First-principles data

Formula	Case	Theory	Remark	Binding energy (positive if bound) relative to 2 free H atoms (charge +1 before and after) [eV]	Binding energy (positive if bound) relative to 2 free H atoms (Fermi level at mid-gap of amorphous InGaZnO4) [eV]
Ga vacancy with added 2 H near the interface of amorphous SiO2 on amorphous InGaZnO4 (model 2)	d_int = 2.4 Å (in a-InGaZnO4, from interface #1)	HISS	one site in one model; includes a wider rearrangement of the stack; the defect moves or rebonds away from this site; not checked against measurements	8.18	8.18